DFT-r2SCAN run on Fe2Ni in Pnma, (203) surface finished: work function = 4.52 eV
r²SCAN+U run on LiMnVF7 in Cc, No. 9 finished: formation energy = -3.04 eV per atom